Computed values

| formula | space group | theory | result |
|---|---|---|---|
| AgAuI$_{2}$Cl$_{2}$ | C2/c, monoclinic | r²SCAN+rVV10 | silver electric field gradient (V$_{zz}$) -4.84 ×10²¹ V/m²; η of the EFG at Ag 0.48; iodine electric field gradient (V$_{zz}$) 72.0 ×10²¹ V/m²; η of the EFG at I 0.32; magnitude of the I quadrupole coupling constant 1198 MHz; highest nuclear quadrupole resonance frequency of iodine 352 MHz |
| MgIr6Al5 | Immm | r²SCAN | magnesium electric field gradient (V$_{zz}$) -0.10 ×10²¹ V/m²; η of the EFG at Mg 0.88; magnitude of the Mg quadrupole coupling constant 0.464 MHz; highest nuclear quadrupole resonance frequency of magnesium 0.125 MHz |
| Ba$_{3}$Zn$_{3}$Si$_{2}$ | Cmcm, orthorhombic | r²SCAN | silicon electric field gradient (V$_{zz}$) 2.64 ×10²¹ V/m²; η of the EFG at Si 0.38 |
| SrZrBi3 | Pbcm | r²SCAN+rVV10 | strontium electric field gradient (V$_{zz}$) -1.50 ×10²¹ V/m²; η of the EFG at Sr 0.15; magnitude of the Sr quadrupole coupling constant 11.1 MHz; highest nuclear quadrupole resonance frequency of strontium 1.85 MHz; zirconium electric field gradient (V$_{zz}$) -7.07 ×10²¹ V/m²; η of the EFG at Zr 0.24 |
| YAuGa | Pnma, orthorhombic | r²SCAN | yttrium electric field gradient (V$_{zz}$) 1.02 ×10²¹ V/m²; η of the EFG at Y 0.50; gallium electric field gradient (V$_{zz}$) 7.50 ×10²¹ V/m²; η of the EFG at Ga 0.03; magnitude of the Ga quadrupole coupling constant 31.0 MHz; highest nuclear quadrupole resonance frequency of gallium 15.5 MHz |
| NaLi$_{2}$InCl$_{6}$ | R3, rhombohedral | r²SCAN | sodium electric field gradient (V$_{zz}$) 0.143 ×10²¹ V/m²; η of the EFG at Na 0.00; magnitude of the Na quadrupole coupling constant 0.358 MHz; highest nuclear quadrupole resonance frequency of sodium 0.179 MHz; indium electric field gradient (V$_{zz}$) 0.092 ×10²¹ V/m²; η of the EFG at In 0.00 |
| CsCdIn$_{2}$Cl$_{5}$ | I4/mcm, tetragonal | r²SCAN+rVV10 | cesium electric field gradient (V$_{zz}$) -0.68 ×10²¹ V/m²; η of the EFG at Cs 0.00; magnitude of the Cs quadrupole coupling constant 0.056 MHz; highest nuclear quadrupole resonance frequency of cesium 0.012 MHz; cadmium electric field gradient (V$_{zz}$) -3.50 ×10²¹ V/m²; η of the EFG at Cd 0.00 |
| Ni$_{9}$In$_{2}$Sb | P4/mmm, tetragonal | r²SCAN | indium electric field gradient (V$_{zz}$) 0.16 ×10²¹ V/m²; η of the EFG at In 0.00; magnitude of the In quadrupole coupling constant 2.93 MHz; highest nuclear quadrupole resonance frequency of indium 0.489 MHz; antimony electric field gradient (V$_{zz}$) 1.32 ×10²¹ V/m²; η of the EFG at Sb 0.00 |